Simulation summary

HSE06 gives MgAg2SiTe4 (I-42m) ([110] axis strained uniaxially by -1.5%) an electron effective mass of 0.16 m₀.
rMS-RPBEl predicts that Al2TeS4 (C2/m) (+1.5% shear strain between [010] and [100]) has an electron effective mass of 0.47 m₀.
r²SCAN+D3(BJ) predicts that AgAu3Ga4O8 (R-3m) has an electron effective mass of 0.51 m₀.
TASK gives Mg2CdHgTe4 (I-4) (+3% biaxial strain in the (001) plane, other dimensions held) an electron effective mass of 0.24 m₀.
r²SCAN+D3(BJ) gives POF (P21) (+2.4% uniaxial strain along [001]) an electron effective mass of 1.95 m₀.
r2SCAN predicts that Tl2PbZn2S4 (C2/m) has an electron effective mass of 0.34 m₀.
GLLB-SC predicts that BaTiO3 (Amm2) (+5.4% shear strain between [001] and [010]) has an electron effective mass of 0.88 m₀. Experimentally, unstrained BaTiO3 (phase not stated) has an electron mass of 10 m_e (smallest effective mass, slightly oxygen-deficient).
WC gives pyrite-type platinum pernitride ((001)-plane biaxial strain: +0.8%) (remark: doubtful) an electron effective mass of 0.69 m₀.